First-principles data

formula & case & functional & remark & migration barrier E_m [eV] \\
\hline
alpha-GaN & migration of the Ge interstitial, path: the lowest for long-range travel within one plane, charge +2 & PBEsol & not checked against measurements & 0.79 \\